Computed values

Crystal & Space group & Functional & Magnetic moment [μB/atom] \\
\hline
TaNiOs2 & Cmcm & r²SCAN & 0.00 \\
GaSe3S3Br3 & C2/m & r²SCAN+D4 & 0.00 \\
MnZnP & P4/nmm & r²SCAN+rVV10 & 0.00 \\
KNaPdC2 & P2_1/m & r²SCAN & 0.00 \\
Li7Pt2As3 & P-3m1 & r²SCAN & 0.00 \\
FeHfI3Cl3 & Pmn2_1 & r²SCAN+rVV10 & 0.00 \\
NaPdF4 & P21/c & PBE & 0.00 \\
rock-salt EuTe & - & r²SCAN & 3.50 \\